With transition-state theory on optB88-vdW//r²SCAN+rVV10, we obtain for the reaction Hf(NMe2)4 → C8H23HfN4* + H* (by C-H scission; Hf(NMe2)4 = tetrakis(dimethylamido)hafnium) at a full inhibitor layer of diethyl sulfide (bound by Et2S → C2H5S* + C2H5*; 2.5 per nm²), less one molecule per cell, on bare Ru(0001) surface (1.57 nm² supercell, gas pressure 10 Pa) (remark: not checked against measurements; assumes that the H is carried off; no path to this product was searched; the inhibitors move aside, over an unknown barrier; with estimated vibrations) a log10 of the net rate per site in s⁻¹, ignoring competing reactions (150 °C) of 1.5, a log10 of the net rate per site in s⁻¹, ignoring competing reactions (250 °C) of 0.1 and a log10 of the net rate per site in s⁻¹, ignoring competing reactions (350 °C) of -1.0. With one-shot HSE06 on r²SCAN+rVV10 orbitals and geometries, we obtain for an unsupported 8-cation-layer (011) slab cleaved from ferroelectric o-HfO2 (Pca21) (c-axis polarization, 3 HF added to each side of the slab, in-plane cell area 37 Å²) (remark: this method missed its lab check; sensitive to the arrangement of H; the k-mesh can miss a band edge) an ionisation energy (from the bulk band edge, polarization's positive face) of 7.56 eV and an ionisation energy (from the bulk band edge, polarization's negative face) of 9.32 eV. With transition-state theory on optB88-vdW//r²SCAN+rVV10 (no better than guessing on published processes), we obtain for the initial uptake of HfCl4 after the inhibitor C6H6 (100 Pa; a full layer wherever it stays) on Ru(0001) (clean) vs. a-HfO2 (6.7 OH nm⁻²) (gas-phase precursor at a pressure of 10 Pa) (remark: r2SCAN+rVV10 missed its lab check on sticking probabilities; first steps on ideal surfaces, not a film's selectivity; one patch of a glass that a learned potential made; the limits are for a further step that takes 1 s or no time; this approach missed its lab check on selectivity; uptake on HfO2 may be too high; uptake on Ru(0001) is rough) a lower limit of log10 of the uptake rate on Ru(0001) over that on HfO2 (150 °C) of -18.7 and a upper limit of log10 of the uptake rate on Ru(0001) over that on HfO2 (150 °C) of -10.9. With scalar-relativistic r²SCAN, we obtain for the isolated neutral Rh–Pb diatomic system (lowest state found, positive when the dipole vector (− to +) points toward Pb) a dipole moment (1.5 Å apart) of 1.28 D, a dipole moment (1.6 Å apart) of 0.99 D, a dipole moment (1.8 Å apart) of 0.34 D, a dipole moment (2 Å apart) of 0.11 D, a dipole moment (2.2 Å apart) of 0.19 D and a dipole moment (2.4 Å apart) of 0.82 D.